{"formula": "MgO", "sg": "Fm-3m", "case": "H–Ti defect pair (H_i–Ti_Mg), charge 0, spin 1/2, about Cs symmetry, nucleus: Ti with 1 H at 1.62 Å and 6 O at 2.15 to 2.18 Å, part of the defect and with the most spin", "xc": "HSE06 hybrid DFT", "remark": "transition-metal guests' couplings missed their lab check; much of the isotropic part may be the PAW potential's error; the orbital term is left out, and may be large", "isotropic ⁴⁷Ti hyperfine coupling a [MHz]": 45.5}